BaAuAl6 (P4/mmm)
functional: SCAN+rVV10
near-Fermi-level density of states (DOS, window half-width ≈ 0.4 eV): 0.248 states/eV per atom

Ag5Sn (C2/m)
functional: r2SCAN meta-GGA
near-Fermi-level density of states (DOS, window half-width ≈ 0.4 eV): 0.254 states/eV per atom

MgNiO3 (Pnma)
functional: AM05
near-Fermi-level density of states (DOS, window half-width ≈ 0.4 eV): 0.461 states/eV per atom

V2MoMn (Fm-3m), Ti_{V}, Ti doping level: 12.5%
functional: r2SCAN meta-GGA
near-Fermi-level density of states (DOS, window half-width ≈ 0.4 eV): 0.726 states/eV per atom

auricupride (AuCu3), Lu_{Au}, sublattice concentration 1/8
functional: r2SCAN+SOC
near-Fermi-level density of states (DOS, window half-width ≈ 0.4 eV): 0.297 states/eV per atom

Ba2CuO3 (Immm)
functional: HSE06 hybrid DFT
remark: doubtful: a missing or small moment may come from starting with too little spin, or none
near-Fermi-level density of states (DOS, window half-width ≈ 0.4 eV): 0.096 states/eV per atom

Sn6Ge3Si (Cm), neutral V_{Sn} (site 2 of 6), simulation box of 30 atoms
functional: HSEsol
near-Fermi-level density of states (DOS, window half-width ≈ 0.4 eV): 0.214 states/eV per atom

tantalum disilicide (P3212), Mg_{Si}, sublattice concentration 1/18
functional: DFT (PBEsol)
near-Fermi-level density of states (DOS, window half-width ≈ 0.4 eV): 0.289 states/eV per atom

Ta4V4Ga3Ge (P2/m)
functional: r2SCAN+SOC
near-Fermi-level density of states (DOS, window half-width ≈ 0.4 eV): 0.666 states/eV per atom
energy relative to the composition-weighted average of TaVGa and TaVGe in their Imma forms: -11.41 meV atom⁻¹

Zr4SiGeAs2Te4 (I-42m)
functional: DFT-LDA
near-Fermi-level density of states (DOS, window half-width ≈ 0.4 eV): 0.357 states/eV per atom

BaCuTe2 (P4/nmm)
functional: DFT (PBEsol)
near-Fermi-level density of states (DOS, window half-width ≈ 0.4 eV): 0.303 states/eV per atom

Pu3Si2 (P4/mbm), Al_{Si}, sublattice concentration 1/12
functional: r2SCAN meta-GGA
near-Fermi-level density of states (DOS, window half-width ≈ 0.4 eV): 1.554 states/eV per atom
spin polarization near EF: 66.50 %
total spin magnetic moment of the cell: 101.4 μB
maximum atom-resolved spin moment: 5.458 μB

HfWNbC3 (P3m1)
functional: HSE06 hybrid DFT
near-Fermi-level density of states (DOS, window half-width ≈ 0.4 eV): 0.270 states/eV per atom

Sc3CAs (Cmcm), La_{Sc} (14-fold site), La doping level: 16.7%
functional: r2SCAN meta-GGA
near-Fermi-level density of states (DOS, window half-width ≈ 0.4 eV): 0.733 states/eV per atom

Hf8Zn11GaAl12 (Fmmm)
functional: optB88-vdW
remark: doubtful: the average over energy may be far from the value at the Fermi level itself, and can even change the other way
near-Fermi-level density of states (DOS, window half-width ≈ 0.4 eV): 0.277 states/eV per atom

Cu2In3 (P-3m1), Cd substituting for In (11-fold site), 1 in 18
functional: N12
near-Fermi-level density of states (DOS, window half-width ≈ 0.4 eV): 0.341 states/eV per atom